With r²SCAN, we obtain for Ce2CrIrP2O2 in P-4m2 an ε″ (interband, 3 eV) of 7.9 and an ε″ (interband, 5 eV) of 6.6.

Calculations on CsNaTiO3 in No. 63 with r²SCAN yield a zz component of the Cs electric-field-gradient tensor in its principal axis system of 12.2 ×10²¹ V/m², an asymmetry parameter η of the Cs EFG tensor of 0.10, a magnitude of the Cs quadrupole coupling constant of 1.01 MHz, a highest zero-field quadrupole resonance frequency of the Cs nuclei of 0.217 MHz, a zz component of the Na electric-field-gradient tensor in its principal axis system of -1.05 ×10²¹ V/m² and an asymmetry parameter η of the Na EFG tensor of 0.65.

Calculations on IrPTe in No. 198 with r²SCAN shifted to the HSE06 gap yield a direct absorption coefficient at 589 nm of 0.00 per μm and an ideal solar conversion efficiency of a 0.5 micron thick PV cell without phonon-assisted absorption of 10.9 %.

With r²SCAN+U, we obtain for Ca3FeRhO6 in No. 167 a rate of change of the band gap with pressure of 3.2 meV/GPa, a computed change in band gap per unit volumetric strain of -0.43 eV, a computed aV (lowest direct gap) of -0.43 eV, a logarithmic volume derivative of the magnetic moment of 0.04 and a bulk modulus B of 136 GPa.

Calculations on Cu3CrTe2S2 in No. 35 with r²SCAN yield a stiffness coefficient c11 of 82.8 GPa, a stiffness coefficient c12 of 24.6 GPa, a stiffness coefficient c13 of 24.1 GPa, a stiffness coefficient c22 of 57.3 GPa, a stiffness coefficient c23 of 24.2 GPa and a stiffness coefficient c33 of 60.7 GPa.

Calculations on Pd2Si3 in No. 194 with r²SCAN yield a C_abs/V of a small sphere in water (400–700 nm) of 16 μm²/μm³ and a C_abs/V of a small sphere in water (700–1350 nm) of 7.8 μm²/μm³.

With r²SCAN+rVV10, we obtain for Ba4InN in No. 63 a ρλ figure of merit along the worst transport axis of 87.8 ×10⁻¹⁶ Ω m² and a spin polarisation of the current of 64 %.

With r²SCAN+rVV10, we obtain for PtAsBr in No. 131 a shortest Pt–As distance of 2.45 Å and a shortest Pt–Br distance of 2.61 Å.